RbCoTiS3 (space group P21/m); DFT (r2SCAN) (remark: With all its spins parallel, the crystal lies 25 meV per spin above this order in r2SCAN, which is far less than in the model. So its spins don't follow the model, and none of these values can be relied on); Weiss constant θ -323 K